We ran PBEsol + dilute-defect thermodynamics with r2SCAN vibrations on the point defect Va_{Ni} in nickel monosilicide (Pnma, no. 62) (remark: the same calculation in r2SCAN missed its lab check on diffusion in compounds) and found that its log10 of the equilibrium defect site fraction (per lattice site) at 400 °C, on-stoichiometry is -8.9, its log10 ceq (per lattice site) at 400 °C, Ni-rich by 0.2 at.% is -14.2 and its log10 ceq (per lattice site) at 400 °C, Si-rich by 0.2 at.% is -2.8.
We ran r²SCAN on diplatinum silicide (I4/mmm, no. 139) (r2SCAN structure) and found that its product of bulk resistivity and electron mean free path for current along a, with constant mean free path is 17.1 ×10⁻¹⁶ Ω m², its product of bulk resistivity and electron mean free path for current along c, with constant mean free path is 6.25 ×10⁻¹⁶ Ω m² and its ρλ product (constant mean free path, from the direction-averaged conductivity) is 10.8 ×10⁻¹⁶ Ω m².
We ran rev-vdW-DF2//r2SCAN+rVV10 on the etch step *MoO2 + *Cl → MoO2Cl(g) (the Mo is an adatom, and takes Cl from the terrace) on Mo(110) with 5.4 Cl per nm² on its terrace (1.12 nm² cell) (remark: not checked against measurements; a lower path may exist; the open-shell product is less sure) and found that its highest overall barrier between any state and a later state, with the desorption step counted is 4.72 eV.
We ran GGA-PBEsol on Co replacing Si at the Σ11 (113)[1-10] STGB in fluorite-structure CoSi2 (one antisite atom per 0.94 nm²) (remark: not checked against measurements) and found that its solute segregation energy to the energetically preferred site from a substitutional site in bulk CoSi2 (negative if bound) is -1.23 eV.